Relaxed structures from a DFT study of an In vacancy near the interface of Al2O3 on In-terminated InP(001)

They can include metastable forms and reference structures, such as a clean host or a free molecule. Learned potentials proposed many of the starting structures, and made any amorphous part.

A periodic cell (Al58H2In55O98P48, charge +1), relaxed in r2SCAN:
261
Lattice="11.8136 0 0 0 11.8136 0 0.3338 0.4991 31.6408" pbc="T T T"
In 6.43 5.724 0.004
In 0.474 0.165 0.073
O 7.822 10.858 0.121
In 8.967 3.071 0.155
In 11.472 6.296 0.183
In 2.693 3.283 0.27
In 6.003 0.078 0.415
In 8.886 9.254 0.894
In 2.903 9.114 1.011
P 4.459 4.782 1.537
P 7.377 1.798 1.7
P 10.233 4.676 1.746
P 7.29 7.505 1.78
P 1.402 1.752 1.899
P 1.303 7.449 1.862
P 10.598 10.81 1.879
P 4.491 10.696 2.073
In 5.883 3.338 3.109
In 8.943 0.368 3.216
In 2.997 6.086 3.21
In 11.66 3.205 3.32
In 8.811 6.138 3.309
In 5.926 8.998 3.336
In 11.809 9.143 3.34
In 2.854 0.353 3.413
P 4.472 1.855 4.714
P 1.483 4.638 4.705
P 7.508 10.57 4.684
P 7.322 4.674 4.753
P 4.341 7.641 4.761
P 10.322 7.652 4.795
P 10.117 1.839 4.949
P 1.428 10.614 4.887
In 5.736 11.865 5.901
In 2.955 3.245 6.25
In 11.819 6.109 6.197
In 5.864 6.177 6.181
In 11.699 0.329 6.283
In 2.927 9.108 6.284
In 8.881 9.139 6.315
In 8.447 3.155 6.536
P 1.528 1.694 7.691
P 10.321 4.605 7.659
P 4.483 4.67 7.687
P 1.479 7.592 7.715
P 7.438 7.573 7.687
P 4.522 10.574 7.696
P 10.29 10.659 7.945
In 6.312 3.145 8.732
In 11.798 3.124 9.119
In 6.074 9.123 9.142
P 8.956 0.167 9.209
In 3.073 0.283 9.166
In 3.02 6.128 9.164
In 8.984 6.139 9.177
In 11.9 9.088 9.242
P 4.726 1.782 10.406
P 10.325 1.419 10.535
P 7.485 4.607 10.544
P 7.73 10.63 10.547
P 1.522 4.598 10.594
P 4.579 7.601 10.602
P 1.622 10.564 10.626
P 10.476 7.557 10.677
In 6.105 0.307 11.978
In 8.941 3.122 12.009
In 3.142 3.16 11.954
In 6.051 6.086 12.079
In 3.061 9.028 12.065
In 9.029 9.036 12.138
In 0.129 6.065 12.163
In 11.927 11.949 12.151
P 4.607 10.549 13.37
P 1.6 1.756 13.476
P 4.539 4.618 13.527
P 7.517 1.731 13.558
P 10.44 4.543 13.562
P 7.547 7.544 13.588
P 1.585 7.606 13.604
P 10.425 10.512 13.644
In 3.123 12.032 14.827
In 6.06 9.149 14.929
In 3.069 6.078 15.022
In 8.97 0.264 15.071
In 11.922 3.135 15.124
In 5.986 3.154 15.054
In 9.009 6.018 15.122
In 11.846 8.984 15.142
P 1.506 10.726 16.324
P 4.673 1.445 16.422
P 4.664 7.567 16.404
P 7.329 10.734 16.452
P 10.475 1.612 16.635
P 7.478 4.547 16.612
P 1.612 4.667 16.553
P 10.533 7.396 16.715
In 3.027 9.092 17.45
In 8.863 9.081 17.54
In 3.067 2.893 17.64
In 6.364 6.404 17.947
In 0.388 0.378 18.176
In 8.885 2.944 18.15
O 1.504 7.947 18.328
In 0.54 6.13 18.45
In 6.054 0.324 18.457
O 7.32 8.09 18.585
O 1.517 2.01 18.771
O 7.784 1.384 19.128
O 4.434 3.303 19.139
H 9.641 4.03 19.262
O 2.664 10.14 19.288
O 8.615 10.229 19.337
O 4.306 0.667 19.74
O 3.327 5.971 19.653
Al 1.296 8.982 19.726
O 5.621 10.233 19.777
O 0.679 4.574 19.898
O 6.035 5.818 19.946
Al 7.133 9.281 19.901
Al 4.561 4.811 19.982
O 11.397 9.327 19.959
O 11.532 11.774 20.092
Al 1.099 2.894 20.23
Al 10.082 10.651 20.314
Al 3.958 10.832 20.312
O 11.72 6.936 20.611
Al 4.356 2.217 20.736
Al 7.936 1.409 20.947
O 11.383 2.455 20.998
O 6.224 2.164 21.106
Al 3.044 6.789 21.135
O 2.24 8.317 21.081
O 2.571 2.913 21.219
O 9.501 0.439 21.321
Al 0.407 5.479 21.386
O 7.126 8.225 21.368
Al 6.163 6.707 21.523
Al 10.936 8.323 21.481
O 4.72 4.005 21.572
O 9.541 9.534 21.592
O 8.502 3.05 21.681
Al 11.345 0.787 21.794
O 3.154 10.634 21.974
Al 10.226 3.245 22.126
Al 6.658 3.664 22.109
O 2.071 5.629 22.125
O 4.5 6.894 22.125
O 7.27 11.943 22.129
O 4.242 1.154 22.333
O 10.883 4.877 22.389
O 1.208 0.892 22.546
O 6.879 5.431 22.538
Al 3.027 4.056 22.588
O 9.827 7.374 22.619
Al 2.126 9.243 22.612
Al 8.436 8.561 22.671
O 0.306 9.051 22.66
Al 5.916 1.055 22.806
Al 8.913 11.514 23.007
Al 2.821 12.116 22.996
O 10.806 11.459 23.206
O 10.931 2.291 23.446
O 6.454 2.666 23.558
Al 10.198 6.008 23.639
O 1.566 3.711 23.763
O 2.842 8.089 23.78
O 4.105 4.734 23.866
O 8.502 9.976 23.851
Al 0.989 2.024 23.957
Al 3.77 6.548 23.965
O 7.56 7.701 24.013
Al 11.731 10.213 23.97
O 8.766 1.11 24.156
Al 7.175 6.009 24.237
O 1.75 10.325 24.224
O 8.877 5.186 24.439
O 2.745 1.221 24.541
O 6.091 0.429 24.582
O 11.666 6.348 24.597
Al 7.263 1.74 24.8
Al 1.13 5.088 24.872
O 5.262 6.832 24.862
Al 10.23 1.64 25.101
Al 2.359 8.965 25.246
Al 8.125 8.957 25.286
O 12.015 1.421 25.418
Al 4.978 4.566 25.395
O 6.722 4.762 25.418
O 2.566 5.94 25.388
O 10.952 9.565 25.41
O 6.314 9.57 25.583
O 9.393 7.593 25.757
Al 8.452 4.134 25.899
Al 11.316 7.762 25.871
O 10.149 3.321 25.981
Al 5.365 8.163 26.046
Al 3.639 1.402 26.063
O 4.552 2.974 26.142
Al 6.03 11.247 26.056
O 7.757 2.502 26.253
O 1.2 8.315 26.382
O 3.688 8.746 26.366
O 9.681 0.473 26.5
O 0.993 4.277 26.462
O 4.518 11.821 26.747
O 8.543 9.728 26.899
Al 10.223 10.522 26.884
Al 0.706 0.978 27.006
O 4.455 5.332 27.026
Al 11.36 3.596 27.248
Al 2.573 5.09 27.153
O 11.051 6.544 27.206
Al 9.286 6.653 27.243
O 12.021 11.176 27.249
O 2.344 1.453 27.316
O 6.516 7.467 27.256
O 8.605 5.055 27.441
O 6.885 12.091 27.412
Al 8.373 1.293 27.594
Al 2.555 8.092 27.755
Al 4.773 3.651 27.904
O 11.5 2.002 28.061
O 1.885 6.43 28.118
Al 5.511 6.338 28.276
Al 7.621 8.868 28.26
O 3.032 3.804 28.399
O 10.77 9.431 28.433
Al 5.334 12.172 28.527
O 4.845 2.082 28.641
Al 12.045 6.145 28.567
O 4.111 7.559 28.561
O 6.059 9.703 28.647
O 6.123 4.636 28.658
O 8.804 7.482 28.668
O 8.548 2.688 28.768
O 11.629 4.441 28.83
Al 0.366 10.374 28.785
Al 3.026 1.93 28.948
Al 7.854 4.266 28.91
O 1.959 9.53 28.87
O 9.16 12.13 29.051
O 3.638 11.955 29.339
Al 10.604 1.239 29.422
Al 5.134 8.573 29.584
Al 9.974 8.407 29.689
O 11.434 7.114 29.827
O 8.441 9.55 29.785
O 6.085 7.11 29.941
O 11.748 11.727 29.91
Al 2.979 10.516 29.981
Al 7.984 11.215 29.998
O 6.391 12.045 30.019
O 1.716 2.176 30.18
Al 0.528 3.508 30.181
O 8.097 4.851 30.623
O 10.878 2.495 30.743
O 4.136 9.394 30.736
H 4.252 2.864 31.044
O 1.232 4.747 31.224
O 2.079 10.868 31.448
O 10.336 8.448 31.451

A periodic cell (Al58H2In55O98P48, charge +1), relaxed in r2SCAN:
261
Lattice="11.8136 0 0 0 11.8136 0 0.3338 0.4991 31.6408" pbc="T T T"
In 6.457 5.742 0.013
In 0.536 0.168 0.078
O 7.919 10.885 0.131
In 9.003 3.1 0.156
In 2.779 3.349 0.234
In 11.516 6.344 0.178
In 6.087 0.069 0.452
In 8.958 9.269 0.932
In 2.948 9.119 1.013
P 4.551 4.778 1.592
P 7.439 1.819 1.716
P 10.307 4.701 1.722
P 1.615 1.731 1.85
P 7.345 7.516 1.786
P 1.375 7.443 1.881
P 10.694 10.816 1.883
P 4.571 10.66 2.063
In 8.999 0.347 3.195
In 0.072 3.252 3.158
In 5.948 3.313 3.186
In 3.109 6.122 3.242
In 8.881 6.154 3.303
In 6.005 9.014 3.387
In 0.106 9.169 3.362
In 3.037 0.36 3.453
P 10.426 1.823 4.71
P 1.597 4.658 4.698
P 7.54 10.611 4.686
P 4.654 1.78 4.821
P 7.415 4.69 4.804
P 4.458 7.624 4.835
P 10.381 7.69 4.781
P 1.622 10.586 4.894
In 0.137 6.202 6.142
In 0.069 0.342 6.19
In 3.082 3.225 6.208
In 8.984 3.247 6.209
In 6.096 0.193 6.276
In 5.987 6.199 6.303
In 8.914 9.188 6.283
In 3.126 9.146 6.399
P 10.464 4.735 7.63
P 1.616 1.726 7.665
P 4.541 4.647 7.733
P 1.502 7.68 7.725
P 7.708 1.631 7.79
P 7.447 7.725 7.771
P 10.299 10.852 7.791
P 4.721 10.546 7.885
In 3.044 0.195 9.131
P 8.947 0.284 9.132
In 11.889 3.193 9.06
In 2.994 6.134 9.148
In 8.973 6.181 9.096
In 6.056 3.15 9.187
In 11.768 9.147 9.191
In 6.273 9.193 9.59
P 10.297 1.617 10.357
P 4.481 1.706 10.607
P 1.464 4.674 10.608
P 7.473 4.718 10.58
P 4.487 7.581 10.605
P 1.507 10.575 10.597
P 10.297 7.673 10.667
In 8.463 9.138 11.819
In 8.889 3.154 11.977
In 2.901 8.97 12.005
In 11.715 11.952 12.029
In 2.905 3.164 12.074
In 5.926 6.101 12.101
In 11.783 6.123 12.124
In 5.774 0.323 12.268
P 10.085 10.513 13.374
P 1.371 1.687 13.488
P 7.455 1.719 13.512
P 4.462 4.578 13.514
P 4.379 10.432 13.466
P 10.34 4.567 13.566
P 1.439 7.607 13.597
P 7.379 7.57 13.582
In 3.031 6.105 14.941
In 11.495 8.982 14.935
In 2.885 11.962 14.868
In 5.923 9.106 15.011
In 8.913 0.271 15.061
In 11.654 3.001 15.148
In 5.901 3.13 15.055
In 8.898 6.094 15.081
P 4.666 1.267 16.334
P 1.752 4.372 16.333
P 1.245 10.604 16.279
P 7.266 10.713 16.445
P 4.5 7.543 16.504
P 7.432 4.515 16.576
P 10.448 7.413 16.63
P 10.454 1.422 16.716
In 2.79 9.063 17.496
In 8.818 9.069 17.528
In 3.111 2.625 17.635
In 6.344 6.378 17.901
In 8.885 2.861 18.087
In 1.499 5.673 18.369
O 1.376 7.722 18.366
In 6.067 12.059 18.437
O 7.26 8.068 18.581
In 0.903 11.726 18.568
O 1.525 1.896 18.837
O 7.726 1.361 19.142
O 4.371 3.305 19.133
O 2.605 10.381 19.142
H 9.512 3.964 19.262
O 8.522 10.217 19.366
O 4.32 0.697 19.729
O 3.252 5.939 19.66
O 5.544 10.198 19.773
O 0.69 4.555 19.941
O 5.966 5.845 19.928
Al 0.786 8.316 19.875
O 11.112 9.213 19.944
Al 7.058 9.258 19.889
Al 4.551 4.788 19.984
Al 1.08 2.838 20.263
Al 9.975 10.672 20.338
Al 3.912 10.861 20.267
O 11.553 11.643 20.262
Al 4.348 2.213 20.755
Al 7.896 1.415 20.948
O 11.767 7.05 20.853
O 11.353 2.438 21.005
O 2.221 8.344 20.97
O 6.197 2.19 21.13
O 2.554 2.897 21.243
Al 3.029 6.819 21.176
O 9.469 0.469 21.32
Al 0.383 5.478 21.415
O 7.078 8.233 21.383
Al 6.145 6.7 21.514
O 4.683 4.022 21.575
Al 10.766 8.406 21.629
O 8.468 3.059 21.704
O 9.431 9.659 21.718
Al 11.309 0.78 21.845
O 3.112 10.65 21.925
Al 10.193 3.244 22.124
Al 6.664 3.665 22.138
O 2.063 5.633 22.12
O 4.487 6.897 22.107
O 7.235 11.947 22.134
O 4.22 1.142 22.344
O 10.821 4.901 22.365
O 6.854 5.441 22.546
Al 2.08 9.274 22.531
O 1.184 0.899 22.57
Al 3.008 4.053 22.597
O 0.258 9.134 22.641
O 9.706 7.412 22.663
Al 8.307 8.615 22.735
Al 5.891 1.055 22.83
Al 8.874 11.5 23.016
Al 2.794 12.105 23.01
O 10.76 11.498 23.27
O 10.913 2.31 23.449
O 6.415 2.675 23.584
Al 10.142 6.022 23.642
O 2.784 8.088 23.703
O 1.533 3.732 23.756
O 4.079 4.732 23.878
O 8.419 10.008 23.926
Al 0.977 2.04 23.97
Al 3.727 6.547 23.994
Al 11.729 10.27 23.999
O 8.735 1.129 24.148
O 7.497 7.72 24.065
O 1.755 10.352 24.193
Al 7.117 6.026 24.26
O 8.835 5.201 24.448
O 2.732 1.229 24.549
O 6.07 0.433 24.6
O 11.627 6.362 24.571
Al 7.242 1.745 24.817
O 5.232 6.851 24.85
Al 1.093 5.106 24.871
Al 10.208 1.639 25.094
Al 2.339 8.96 25.195
Al 8.091 8.964 25.342
O 11.999 1.43 25.42
Al 4.964 4.512 25.391
O 6.694 4.761 25.427
O 2.528 5.969 25.37
O 10.936 9.578 25.407
O 6.292 9.576 25.623
O 9.376 7.606 25.769
Al 8.435 4.14 25.908
Al 11.292 7.778 25.87
O 10.136 3.331 25.98
Al 3.631 1.376 26.075
O 4.552 2.939 26.144
Al 5.349 8.163 26.057
Al 6.023 11.252 26.079
O 7.744 2.51 26.264
O 1.184 8.323 26.343
O 3.663 8.743 26.316
O 9.665 0.478 26.491
O 0.979 4.284 26.452
O 4.51 11.806 26.768
O 8.537 9.739 26.931
Al 10.212 10.536 26.894
Al 0.695 0.984 27.006
O 4.437 5.312 27
Al 2.561 5.085 27.149
O 11.043 6.546 27.198
O 6.523 7.452 27.24
O 12.009 11.181 27.24
O 2.338 1.433 27.323
Al 11.348 3.6 27.251
Al 9.274 6.659 27.253
O 8.595 5.061 27.447
O 6.885 12.097 27.427
Al 8.375 1.3 27.605
Al 2.547 8.099 27.718
Al 4.764 3.638 27.904
O 11.493 2.007 28.056
O 1.88 6.44 28.096
Al 5.512 6.324 28.256
Al 7.624 8.876 28.287
O 3.019 3.791 28.376
O 10.774 9.436 28.428
O 4.119 7.56 28.505
O 4.846 2.072 28.646
O 6.115 4.627 28.639
Al 12.042 6.15 28.56
O 6.053 9.691 28.647
Al 5.351 12.163 28.56
O 8.805 7.488 28.683
O 8.536 2.691 28.774
O 11.646 4.444 28.83
O 1.964 9.53 28.841
Al 0.372 10.38 28.778
Al 3.028 1.914 28.95
Al 7.846 4.267 28.918
O 9.193 12.138 29.046
Al 10.636 1.242 29.439
O 3.653 11.944 29.359
Al 5.127 8.551 29.569
Al 9.987 8.417 29.694
O 11.438 7.119 29.82
O 8.448 9.556 29.797
O 6.066 7.085 29.933
O 11.781 11.732 29.907
Al 2.985 10.495 29.974
Al 8.034 11.229 30.019
O 6.428 12.035 30.045
O 1.727 2.169 30.174
Al 0.562 3.521 30.187
O 8.107 4.859 30.62
O 10.905 2.511 30.744
O 4.127 9.358 30.719
H 4.306 3.099 30.85
O 1.28 4.762 31.216
O 10.391 8.49 31.442
O 2.091 10.837 31.442

A periodic cell (Al58H2In55O98P48, charge +1), relaxed in r2SCAN:
261
Lattice="11.8136 0 0 0 11.8136 0 0.3338 0.4991 31.6408" pbc="T T T"
In 6.458 5.709 0.007
In 0.517 0.144 0.067
In 8.984 3.042 0.139
O 7.864 10.837 0.121
In 2.751 3.296 0.215
In 11.497 6.292 0.171
In 6.047 0.046 0.428
In 8.916 9.229 0.902
In 2.937 9.09 1.01
P 4.518 4.744 1.57
P 7.411 1.776 1.711
P 10.283 4.643 1.715
P 7.316 7.478 1.798
P 1.557 1.713 1.857
P 1.347 7.417 1.865
P 10.64 10.789 1.862
P 4.543 10.645 2.071
In 8.965 0.313 3.223
In 11.821 3.199 3.204
In 5.904 3.273 3.164
In 3.063 6.076 3.223
In 8.857 6.094 3.285
In 0.04 9.13 3.331
In 2.975 0.332 3.44
In 5.986 9.001 3.391
P 1.547 4.631 4.701
P 7.506 10.583 4.712
P 4.566 1.781 4.794
P 10.365 1.783 4.772
P 7.39 4.626 4.777
P 4.418 7.588 4.795
P 10.354 7.617 4.752
P 1.516 10.576 4.852
In 3.002 3.192 6.239
In 0.07 6.136 6.18
In 5.951 6.135 6.246
In 6.059 0.241 6.264
In 11.779 0.264 6.292
In 8.883 3.173 6.308
In 3.009 9.113 6.294
In 8.934 9.144 6.283
P 1.519 1.731 7.699
P 4.48 4.659 7.709
P 10.412 4.686 7.683
P 1.501 7.624 7.699
P 7.417 7.64 7.687
P 4.523 10.585 7.702
P 7.545 1.626 7.825
P 10.278 10.669 7.815
In 8.925 6.17 9.142
In 3.011 0.246 9.153
In 6.002 3.163 9.169
In 11.817 3.161 9.221
In 3 6.149 9.179
In 6.015 9.15 9.24
In 11.809 9.137 9.166
P 10.26 1.594 10.43
P 7.602 10.706 10.417
P 4.485 1.726 10.629
P 1.508 4.696 10.63
P 7.452 4.691 10.617
P 4.496 7.606 10.627
P 10.393 7.621 10.649
P 1.505 10.593 10.617
In 6.08 0.238 11.993
In 11.775 0.275 12.045
In 8.985 3.159 11.999
In 8.861 9.16 12.023
In 2.989 3.214 12.086
In 5.992 6.155 12.135
In 2.97 9.074 12.055
In 11.859 6.146 12.156
P 4.504 10.564 13.405
P 1.468 1.778 13.529
P 7.478 1.77 13.51
P 10.391 4.631 13.595
P 4.486 4.659 13.566
P 7.503 7.618 13.594
P 1.521 7.65 13.611
P 10.34 10.571 13.56
In 3.036 0.255 14.846
In 5.992 9.188 14.94
In 8.917 0.305 15.038
In 5.954 3.167 15.045
In 3.006 6.124 15.045
In 8.951 6.088 15.135
In 11.756 9.054 15.091
In 11.835 3.188 15.157
P 1.422 10.753 16.329
P 4.632 1.466 16.412
P 4.615 7.598 16.416
P 7.28 10.779 16.444
P 10.402 1.645 16.643
P 7.431 4.577 16.609
P 1.564 4.695 16.572
P 10.494 7.46 16.705
In 2.968 9.126 17.434
In 8.814 9.123 17.533
In 3.038 2.921 17.646
In 6.319 6.43 17.952
In 0.326 0.417 18.172
In 8.833 2.981 18.164
O 1.479 7.959 18.335
In 6.032 0.337 18.459
In 0.498 6.155 18.47
O 7.286 8.111 18.584
O 1.492 2.022 18.767
O 7.762 1.395 19.135
O 4.422 3.304 19.139
H 9.594 4.068 19.273
O 2.647 10.153 19.288
O 8.594 10.242 19.346
O 4.289 0.672 19.739
O 3.322 5.971 19.654
Al 1.286 8.998 19.732
O 5.605 10.241 19.792
O 0.666 4.578 19.903
O 6.029 5.819 19.95
Al 7.114 9.29 19.913
Al 4.554 4.811 19.985
O 11.388 9.332 19.975
O 11.513 11.779 20.092
Al 1.085 2.899 20.233
Al 10.069 10.652 20.319
Al 3.945 10.836 20.313
O 11.697 6.93 20.611
Al 4.344 2.217 20.738
Al 7.923 1.406 20.953
O 11.37 2.455 20.999
O 6.211 2.162 21.114
Al 3.036 6.788 21.136
O 2.229 8.315 21.081
O 2.559 2.912 21.218
O 9.489 0.438 21.329
Al 0.395 5.478 21.392
O 7.115 8.223 21.374
Al 6.154 6.703 21.528
Al 10.925 8.324 21.485
O 4.709 4.002 21.573
O 9.526 9.532 21.594
O 8.49 3.047 21.69
Al 11.334 0.787 21.798
O 3.143 10.629 21.975
Al 10.215 3.243 22.132
Al 6.65 3.661 22.116
O 2.061 5.628 22.127
O 4.491 6.888 22.127
O 7.259 11.939 22.134
O 4.231 1.15 22.333
O 10.873 4.875 22.396
O 1.201 0.888 22.545
O 6.87 5.427 22.543
Al 3.018 4.054 22.586
O 9.821 7.373 22.623
Al 2.119 9.235 22.615
Al 8.428 8.557 22.674
O 0.299 9.043 22.665
Al 5.905 1.051 22.81
Al 8.905 11.508 23.01
Al 2.812 12.109 22.995
O 10.8 11.452 23.208
O 10.925 2.283 23.446
O 6.443 2.662 23.566
Al 10.191 6.008 23.645
O 1.562 3.705 23.761
O 2.839 8.082 23.78
O 4.101 4.724 23.867
O 8.499 9.97 23.856
Al 0.985 2.019 23.956
Al 3.771 6.541 23.97
O 7.563 7.694 24.018
Al 11.727 10.207 23.971
O 8.76 1.104 24.159
Al 7.164 6.005 24.243
O 1.746 10.317 24.226
O 8.872 5.18 24.443
O 2.743 1.206 24.543
O 6.086 0.422 24.586
O 11.666 6.343 24.595
Al 7.258 1.733 24.804
Al 1.128 5.083 24.869
O 5.27 6.829 24.855
Al 10.228 1.629 25.101
Al 2.36 8.957 25.248
Al 8.132 8.947 25.289
O 12.015 1.413 25.416
Al 4.981 4.531 25.387
O 6.721 4.748 25.418
O 2.565 5.933 25.386
O 10.953 9.553 25.41
O 6.322 9.558 25.587
O 9.4 7.58 25.757
Al 8.452 4.123 25.899
Al 11.321 7.752 25.872
O 10.15 3.309 25.984
Al 5.372 8.152 26.046
Al 3.647 1.374 26.06
O 4.563 2.944 26.135
Al 6.039 11.234 26.057
O 7.759 2.491 26.256
O 1.204 8.304 26.384
O 3.693 8.731 26.363
O 9.686 0.461 26.499
O 0.996 4.264 26.456
O 4.526 11.796 26.751
O 8.552 9.716 26.901
Al 10.229 10.511 26.883
Al 0.715 0.962 26.998
O 4.462 5.307 27.014
Al 2.581 5.07 27.144
Al 11.367 3.58 27.246
O 11.058 6.525 27.202
Al 9.292 6.637 27.24
O 12.029 11.16 27.241
O 2.354 1.425 27.313
O 6.525 7.449 27.252
O 8.608 5.041 27.442
O 6.897 12.074 27.415
Al 8.382 1.281 27.597
Al 2.567 8.071 27.75
Al 4.782 3.628 27.897
O 11.514 1.986 28.058
O 1.897 6.41 28.113
Al 5.52 6.315 28.267
Al 7.632 8.852 28.259
O 3.038 3.778 28.382
O 10.782 9.417 28.427
Al 5.352 12.148 28.533
O 4.858 2.058 28.632
Al 12.056 6.127 28.559
O 4.125 7.534 28.553
O 6.068 9.682 28.644
O 6.128 4.615 28.652
O 8.815 7.466 28.667
O 8.546 2.672 28.773
O 11.642 4.423 28.829
Al 0.385 10.353 28.773
Al 3.04 1.906 28.939
Al 7.858 4.25 28.909
O 1.976 9.509 28.863
O 9.185 12.117 29.05
O 3.655 11.934 29.346
Al 10.637 1.211 29.422
Al 5.148 8.546 29.579
Al 9.988 8.391 29.683
O 11.455 7.105 29.816
O 8.455 9.533 29.781
O 6.095 7.082 29.941
O 11.781 11.703 29.904
Al 2.997 10.489 29.978
Al 8.012 11.2 29.999
O 6.415 12.023 30.026
O 1.736 2.154 30.174
Al 0.552 3.49 30.175
O 8.113 4.833 30.62
O 10.904 2.471 30.739
O 4.152 9.365 30.73
H 4.306 3 30.895
O 1.264 4.731 31.213
O 10.354 8.428 31.444
O 2.101 10.832 31.448
